Crystal & Space group & System & Method & Remark & Result \\
\hline
SmPt4Al6 & P-6m2 & interstitial C & r2SCAN & 4f moments left out & binding energy of one added C atom -2.54 eV; volume that one added C atom takes up 7.6 Å³; change of the cell's net moment with one C atom added 0.00 μB \\
Ba$_{3}$Nb$_{16}$O$_{23}$ & No. 65 & C in an interstitial position & r2SCAN & - & binding energy of one added C atom 0.31 eV; volume that one added C atom takes up 6.4 Å³; change of the cell's net moment with one C atom added 0.00 μB \\
Al$_{6}$MgO$_{10}$ & No. 8 & C in an interstitial position & r2SCAN & - & binding energy of one added C atom -6.38 eV; volume that one added C atom takes up 15.0 Å³; change of the cell's net moment with one C atom added 0.00 μB \\
Hg$_{2}$MgSSe$_{2}$ & No. 36 & C in an interstitial position & r2SCAN & may include the filling of a band & binding energy of one added C atom -4.69 eV \\
Mg$_{5}$Pr & No. 191 & C in an interstitial position & r2SCAN & 4f moments left out & binding energy of one added C atom -0.83 eV; volume that one added C atom takes up 5.1 Å³; change of the cell's net moment with one C atom added 0.00 μB \\
Hf$_{3}$Sn & No. 139 & C in an interstitial position & r2SCAN & - & binding energy of one added C atom 0.78 eV; volume that one added C atom takes up 7.4 Å³; change of the cell's net moment with one C atom added 0.00 μB \\
PSb$_{3}$Sn$_{2}$Zn$_{2}$ & No. 5 & C in an interstitial position & r²SCAN+rVV10 & - & binding energy of one added C atom -3.66 eV; volume that one added C atom takes up 15.3 Å³; change of the cell's net moment with one C atom added 2 μB \\
InN & - & C in an interstitial position & r2SCAN & - & binding energy of one added C atom -3.78 eV; volume that one added C atom takes up 20.0 Å³; change of the cell's net moment with one C atom added 0.98 μB \\
Cu$_{5}$Ge$_{2}$ & No. 63 & C in an interstitial position & r2SCAN & sensitive to the k-mesh & binding energy of one added C atom -2.72 eV \\
HfTaN2 & Pbcm & interstitial C & r2SCAN & with one N atom pushed out of its site & binding energy of one added C atom -4.09 eV; volume that one added C atom takes up 10.7 Å³ \\
Co$_{14}$Ni & No. 136 & C in an interstitial position & r2SCAN & - & binding energy of one added C atom -1.59 eV; volume that one added C atom takes up 6.2 Å³; change of the cell's net moment with one C atom added -1.16 μB \\
Sc3Pt7Si4 & C2/m & interstitial C & r2SCAN & - & binding energy of one added C atom -2.33 eV; volume that one added C atom takes up 7.2 Å³; change of the cell's net moment with one C atom added 0.00 μB \\
Hf$_{5}$N$_{5}$O$_{2}$ & No. 12 & C in an interstitial position & r2SCAN & - & binding energy of one added C atom -2.86 eV; volume that one added C atom takes up 4.9 Å³; change of the cell's net moment with one C atom added 0.00 μB \\
arsenopyrite-type IrN$_{2}$ & - & C in an interstitial position & r2SCAN & with the framework broken & binding energy of one added C atom -4.27 eV \\
N$_{4}$ScZr$_{3}$ & No. 221 & C in an interstitial position & r2SCAN & sensitive to the k-mesh & binding energy of one added C atom -4.13 eV \\
Ni$_{2}$Pd & No. 139 & C in an interstitial position & r2SCAN & - & binding energy of one added C atom -0.88 eV; volume that one added C atom takes up 6.8 Å³; change of the cell's net moment with one C atom added -2.39 μB \\
Ti5Si3 & P63/mcm & interstitial C & r2SCAN & - & binding energy of one added C atom 1.93 eV; volume that one added C atom takes up -0.2 Å³; change of the cell's net moment with one C atom added 0.00 μB \\
InSbSn & No. 156 & C in an interstitial position & r²SCAN+rVV10 & - & binding energy of one added C atom -2.60 eV; volume that one added C atom takes up 7.0 Å³; change of the cell's net moment with one C atom added 0.00 μB \\
Al$_{2}$Pd$_{5}$Si & No. 55 & C in an interstitial position & r2SCAN & - & binding energy of one added C atom -2.89 eV; volume that one added C atom takes up 9.7 Å³; change of the cell's net moment with one C atom added 0.00 μB \\
O$_{6}$Sc$_{3}$Y & No. 206 & C in an interstitial position & r2SCAN & - & binding energy of one added C atom -5.53 eV; volume that one added C atom takes up 9.4 Å³; change of the cell's net moment with one C atom added 0.00 μB \\
AgCu$_{7}$ & No. 47 & C in an interstitial position & r2SCAN & - & binding energy of one added C atom -2.48 eV; volume that one added C atom takes up 8.9 Å³; change of the cell's net moment with one C atom added 0.00 μB \\
Mg$_{4}$Si$_{4}$Sr$_{3}$ & No. 71 & C in an interstitial position & r2SCAN & with the framework broken & binding energy of one added C atom -1.67 eV \\
Au$_{12}$Ba$_{2}$Pd$_{5}$ & No. 166 & C in an interstitial position & r2SCAN & - & binding energy of one added C atom -2.65 eV; volume that one added C atom takes up 12.1 Å³; change of the cell's net moment with one C atom added 0.00 μB \\
ordered TiGe$_{0.5}$Si$_{1.5}$ & No. 20 & C in an interstitial position & r2SCAN & - & binding energy of one added C atom -2.28 eV; volume that one added C atom takes up 10.1 Å³; change of the cell's net moment with one C atom added 0.00 μB \\